Computed values

With DFT (PBEsol), we obtain for wurtzite GaN with 25% Sr and 25% Zr on the cation sublattice (cell and ions relaxed to zero stress, single Ga24Sr12Zr12N48 SQS cell) (remark: not checked against measurements) an electromechanical coupling kt² of 12.7 %.

With hybrid DFT (HSE06), we obtain for wurtzite AlN with 33.3% Ca and 16.7% V on the cation sublattice (cell and ions relaxed to zero stress, single Al24Ca16V8N48 SQS cell) (remark: the same calculation in r2SCAN+rVV10 missed its lab check) an electromechanical coupling kt² of 4.0 %.